DFT results

According to r²SCAN, FrKF₄ (C2/c) has a calculated direct band gap of 2.50 eV and a calculated SOC-corrected band gap of 2.34 eV.
According to r²SCAN+rVV10, Tl₂PaSn₂S₆ (C2/m) has a ratio of absorption cross-section to particle volume for a small sphere suspended in water at wavelengths of 400 to 700 nm of 5.2 μm²/μm³ and a ratio of absorption cross-section to particle volume for a small sphere suspended in water at wavelengths of 700 to 1350 nm of 1.7 μm²/μm³.
According to r²SCAN, PtInF₆ (P1̄) has a band-gap shift per unit pressure of 27.4 meV/GPa, a calculated slope of Eg versus the natural logarithm of volume of -0.83 eV, a calculated derivative of the smallest direct gap with respect to ln V of -0.83 eV, a volume dependence of the magnetic moment, ∂ln m/∂ln V of -0.09 and a bulk modulus B of 30.4 GPa.
According to r²SCAN, PtAu₂ (P3̄m1) has an absorptive part of the interband relative permittivity at 3 eV of 9.2 and an absorptive part of the interband relative permittivity at 5 eV of 5.5.